Calculated properties

Na4Mn2P2O [#107] by r2SCAN meta-GGA → enthalpy of formation -0.8 eV/atom
CsRbPbSn [#15] by r2SCAN meta-GGA → atomic volume 48 Å3/atom
NaHSe (sodium hydroselenide) [#9] by r2SCAN meta-GGA → modulus of rigidity (G) 3 GPa, modulus of elasticity in tension 7 GPa
ScHfPt6 [#194] by DFT (PBE) → atomic volume 16 Å3/atom
Li9Fe5O14 [C2] by HSE06 hybrid DFT → E_g (HSE06) 1.37 eV
Co8RuS8 [Fm-3m] by r2SCAN meta-GGA → largest local moment 0.63 μB, spontaneous magnetization 0.00 T, magnitude of the spin polarisation of the Fermi-level density of states 0.0 %, energy of the lowest non-ferromagnetic order relative to the ferromagnetic state -9 meV per magnetic atom
WCl5 (tungsten(V) chloride) [#15] by r2SCAN+U+rVV10 → atomic volume 25 Å3/atom
Gd2Pt17 [#166] by DFT (PBE) → compression modulus 198 GPa
NaCrSi2O6 [#15] by r2SCAN meta-GGA → net magnetization 0.3 μB per atom
NaAlVF6 [#74] by HSE06 hybrid DFT → theoretical min. direct gap 3.54 eV
ThTe (thorium monotelluride) [#225] by DFT (PBE) → net magnetization 0.0 μB per atom
EuGa2 [#191] by DFT (PBE) → enthalpy of formation -0.6 eV/atom
α-dicobalt silicate by r2SCAN+U → maximum altermagnetic splitting ΔE_max 0.13 eV, mean altermagnetic band splitting 0.014 eV, stabilization energy of the best altermagnetic state over the best non-altermagnetic state 2.5 meV per magnetic atom
Li2SrAs2 [#139] by r2SCAN meta-GGA → ρ 4.07 g/cm^3, energy relative to the most stable decomposition products -13 meV atom⁻¹, E_coh 3.13 eV/atom
Hf2Fe3P [#194] by r2SCAN meta-GGA → net magnetization 0.0 μB per atom
PbBeF4 (lead tetrafluoroberyllate) [#154] by DFT (PBE) → enthalpy of formation -2.8 eV/atom